Calculated properties

PBEsol ΔSCF on r²SCAN+rVV10 geometries run on pristine copper (100) substrate, surface Cu atom (bonded to 8 Cu, and to Mo of the adsorbate; level with the adsorbate-free surface's top heavy atom) beside reacted MoO2Cl2 (split into ClMoO2 (on Cu) and Cl (on Cu)), surface coverage 0.99 nm⁻² (remark: its lab check passed, but had no case like this; other products may be lower) finished: Cu 2p3/2 binding energy (referenced to the Fermi level, calibrated to one measured line) = 932.89 eV, Cu 2p3/2 binding energy shift relative to the substrate peak = 0.08 eV